| Crystal | System | Method | Remark | Segregation energy from the film's middle (negative if favorable) [eV per Zn] |
|---|---|---|---|---|
| unsupported 6-cation-layer slab model of the rutile (P42/mnm) SnO₂ (110) surface | 2×1 cell, bare, 1 Zn_Sn + 1 V_O per 43 Å² cell, dopants in the second cation layer | r2SCAN on r2SCAN+rVV10 geometries | the same calculation in r2SCAN+rVV10 missed its lab check | -0.095 |